Task: estimate the sX-LDA result for the (11-20) surface plane of hexagonal AuPSr (P6<sub>3</sub>/mmc, #194) (6.5 Å thick film).
Answer: electron affinity χ 3.98 eV

Task: estimate the vdW-DF3-opt2 result for the (010) surface plane of orthorhombic AgAuK<sub>2</sub>O<sub>4</sub> (Amm2, #38) (10.7 Å thick film).
Answer: electron affinity χ 3.92 eV

Task: estimate the HSE06+D3 result for a sheet of SrTl2O2 (R-3m) (2 layers).
Answer: electron affinity χ 2.69 eV

Q: What does GGA-PBEsol give for the (100) surface plane of monoclinic As<sub>2</sub>CaO<sub>8</sub>V (C2/m, #12) (4.0 Å thick film)?
A: The electron affinity χ is 5.95 eV.

Q: What does HSE give for the (110) surface of Cu2HgGeS2Te2 (Fmm2) (8.7 Å film) (remark: doubtful: the cells may differ in a second way, such as a distortion that only some of them made, so their differences needn't come from the stated change)?
A: The electron affinity χ is 4.72 eV.

Q: What does BEEF-vdW give for the (100) surface plane of orthorhombic AsIn<sub>3</sub>SSe<sub>2</sub> (Pmn2<sub>1</sub>, #31) (6.2 Å thick film)?
A: The electron affinity χ is 4.67 eV.

Task: estimate the LDA result for the (10-10) surface plane of hexagonal Se<sub>2</sub>TeZn<sub>3</sub> (P6<sub>3</sub>mc, #186) (10.6 Å thick film).
Answer: electron affinity χ 3.99 eV

Task: estimate the HSE result for the (11-20) surface plane of rhombohedral Hg<sub>2</sub>MgTe<sub>5</sub>Zn<sub>2</sub> (R3m, #160) (8.9 Å thick film).
Answer: electron affinity χ 3.67 eV

Task: estimate the HSE result for the (11-20) surface plane of rhombohedral Cd<sub>4</sub>O<sub>5</sub>Zn (R3m, #160) (5.2 Å thick film).
Answer: electron affinity χ 4.25 eV

Task: estimate the GGA-PBEsol result for the (010) surface of TiVO4 (P21/m) (7.3 Å film).
Answer: electron affinity χ 5.04 eV

Q: What does HISS give for the (11-20) surface of K2Na2HgAs2 (R-3m) (5.3 Å film)?
A: The electron affinity χ is 1.83 eV.

Task: estimate the LDA result for a two-dimensional crystal of monoclinic In<sub>2</sub>SeTe (Cm, #8) (4L) (remark: doubtful).
Answer: electron affinity χ 4.42 eV

Task: estimate the HSE12s result for a sheet of ZrSnS4 (Pmn21) (2 layers).
Answer: electron affinity χ 6.18 eV

Q: What does r²SCAN give for the (100) surface of RbHS (Cmcm) (12.2 Å film)?
A: The electron affinity χ is 0.98 eV.

Q: What does GGA-PBEsol give for the (110) surface plane of orthorhombic BaCa<sub>3</sub>Ge<sub>2</sub> (Pmc2<sub>1</sub>, #26) (8.6 Å thick film)?
A: The electron affinity χ is 2.25 eV.

Q: What does r²SCAN give for a sheet of Y2OBr2 (C2/m) (1 layer)?
A: The electron affinity χ is 4.17 eV.